Within rev-vdW-DF2, EtCp* + O* → cyclo[C(CH2CH2)CHCHCHCH]* + OH* on Ru(10-11) is found to have a C-H bond length in the transition state (breaking bond) of 1.50 angstrom, a H-O bond length in the transition state (forming bond) of 1.34 angstrom, a transition-state imaginary-mode wavenumber with immobile slab atoms, sign dropped of 1529 cm-1, a net Bader charge of the adsorbate at the transition state of -1.31 e and a zero-point energy contribution to the forward activation barrier of -0.16 eV.